[r²SCAN-D4/SMD//B3LYP-D4] Si–Si bond cleavage in the silicon cluster model Si(SiH3)3-SiH3 by HF and H3O⁺ in aqueous solution, extra explicit H2O: 3, etchant: 1 mol/L, preassociated, pathway: direct, no adduct (remark: this method missed its lab check): effective activation Gibbs energy at 25 °C (maximum rise above the lowest preceding minimum, reactants included) = 176.4 kJ/mol, lg(k/s⁻¹) per bond from Eyring theory at 25 °C and c(preassociated etchant) = 1 mol/L = -18.1
[ωB97M-V/SMD//B3LYP-D4] HF-mediated In–O bond scission in [In(OH)3–OSi(OH)3]⁻ (In silicate cluster model) in water, extra explicit H2O: 3, etchant: 1 mol/L, path: alternative to lowest found, mechanism: metal binds incoming group first (remark: this method missed its lab check; the metal has fewer neighbors than in many solids, so may react far more easily than its film; the metal may hold too few waters; ωB97M-V's barriers on metals are below measured ones; forms with a further bridge, which can be much lower, were left out): effective activation Gibbs energy at 25 °C (maximum rise above the lowest preceding minimum, reactants included) = 35.8 kJ/mol
[r²SCAN-D4/SMD//B3LYP-D4] reaction in water of the H2PO4⁻ anion with the silicon nitride model compound Si(NHSiH3)(NH2)2-NHSiH3 to break the Si–N bond, 3 extra explicit H2O, [etchant] = 1 M, associative pathway (remark: this method missed its lab check; ωB97M-V's Si-N barriers are far below those from measured etch rates): effective activation Gibbs energy at 25 °C (maximum rise above the lowest preceding minimum, reactants included) = 33.5 kJ/mol, log10 of the Eyring rate constant per bond (s⁻¹) at 25 °C and 1 M etchant = 6.9
[ωB97M-V/SMD//B3LYP-D4] the aqueous cleavage of the Zr-N bond of Zr(OH)3-NH2 (a cluster model of the oxidised surface of a nitride of Zr) by HCl, 3 further explicit waters, etchant at 1 mol/L, its parts already together, a path on which the metal first binds the new group (remark: this method missed its lab check; the metal has fewer neighbors than in many solids, so may react far more easily than its film; the metal may hold too few waters; ωB97M-V's barriers on metals are below measured ones): effective activation Gibbs energy at 25 °C (maximum rise above the lowest preceding minimum, reactants included) = 50.7 kJ/mol, lg(k/s⁻¹) per bond from Eyring theory at 25 °C and c(preassociated etchant) = 1 mol/L = 3.9
[ωB97M-V/C-PCM//B3LYP-D4] the aqueous cleavage of the Ge-O bond of Ge(OGeH3)(OH)2-OGeH3 (a cluster model of GeO2) by HF with H3O⁺, 3 further explicit waters, etchant at 1 mol/L, its parts already together, associative path (remark: this method missed its lab check): effective activation Gibbs energy at 25 °C (maximum rise above the lowest preceding minimum, reactants included) = 38.6 kJ/mol, lg(k/s⁻¹) per bond from Eyring theory at 25 °C and c(preassociated etchant) = 1 mol/L = 6.0
[PBE0-D3(BJ)/SMD//B3LYP-D4] Si-H bond of SiH2(NH2)-H, a model cluster for hydrogen-rich nitride or polysilazane, oxidized by aqueous HO2⁻, microsolvated by 3 additional H2O, c(etchant) = 1 mol/L, oxidation in multiple steps (remark: this method missed its lab check; probably overstates the barrier, as another protonated group would leave first): effective activation Gibbs energy at 25 °C (maximum rise above the lowest preceding minimum, reactants included) = 62.3 kJ/mol, log10 of the Eyring rate constant per bond (s⁻¹) at 25 °C and 1 M etchant = 1.9
[ωB97M-V/C-PCM//B3LYP-D4] the aqueous cleavage of the Si-O bond of Si(C6H5)(OH)2-OSiH3 (a cluster model of a low-k film or a silane's monolayer) by HF with H3O⁺, 3 further explicit waters, etchant at 1 mol/L, its parts already together, associative path (remark: this method missed its lab check): effective activation Gibbs energy at 25 °C (maximum rise above the lowest preceding minimum, reactants included) = 63.8 kJ/mol, lg(k/s⁻¹) per bond from Eyring theory at 25 °C and c(preassociated etchant) = 1 mol/L = 1.6
[ωB97M-V/SMD//B3LYP-D4] aqueous reaction in which the HO2⁻ anion oxidizes the silicon–germanium bond of the SiGe model cluster SiF3-Ge(SiH3)3, 3 extra explicit H2O, [etchant] = 1 M, multistep oxidation, not the lowest path found (remark: this method missed its lab check; ωB97M-V's barriers for Ge and SiGe are far above those from measured etch rates): effective activation Gibbs energy at 25 °C (maximum rise above the lowest preceding minimum, reactants included) = 39.7 kJ/mol
[LC-ωPBE-D3(BJ)/SMD//B3LYP-D4] Si-Si oxidation by ClO⁻(aq) at SiH2-Si (edge of H-passivated Si10 cage, Si(100) cluster model), microsolvated by 3 additional H2O, c(etchant) = 1 mol/L, oxidation in multiple steps (remark: this method missed its lab check; only the oxidant's O transfer was searched, and its Cl transfer may be much faster): effective activation Gibbs energy at 25 °C (maximum rise above the lowest preceding minimum, reactants included) = 89.6 kJ/mol, log10 of the Eyring rate constant per bond (s⁻¹) at 25 °C and 1 M etchant = -2.9
[ωB97M-V/SMD//B3LYP-D4] the aqueous cleavage of the Hf-O bond of Hf(OH)3-OTi(OH)3 (a cluster model of doped or mixed HfO2) by HF, 3 further explicit waters, etchant at 1 mol/L, an alternative to the lowest path found, a path on which the metal first binds the new group (remark: this method missed its lab check; the metal has fewer neighbors than in many solids, so may react far more easily than its film; the metal may hold too few waters; ωB97M-V's barriers on metals are below measured ones; forms with a further bridge, which can be much lower, were left out): effective activation Gibbs energy at 25 °C (maximum rise above the lowest preceding minimum, reactants included) = 72.0 kJ/mol
[PBE0-D3(BJ)/SMD//B3LYP-D4] the aqueous cleavage of the Ge-O bond of Ge(OH)3-OGe(OH)3 (a cluster model of GeO2) by HF, 6 further explicit waters, etchant at 1 mol/L, associative path (remark: this method missed its lab check): effective activation Gibbs energy at 25 °C (maximum rise above the lowest preceding minimum, reactants included) = 18.9 kJ/mol, log10 of the Eyring rate constant per bond (s⁻¹) at 25 °C and 1 M etchant = 9.5
[ωB97M-V/SMD//B3LYP-D4] oxidation of the Si–Ge bond in SiGe (modeled by the cluster SiH2(OH)-GeH3) by H2O2 combined with HCl in aqueous solution, stepwise oxidation mechanism, with 3 additional explicit waters, etchant as a preformed complex at 1 M (remark: this method missed its lab check; ωB97M-V's barriers for Ge and SiGe are far above those from measured etch rates): effective activation Gibbs energy at 25 °C (maximum rise above the lowest preceding minimum, reactants included) = 85.7 kJ/mol, lg(k/s⁻¹) per bond from Eyring theory at 25 °C and c(preassociated etchant) = 1 mol/L = -2.2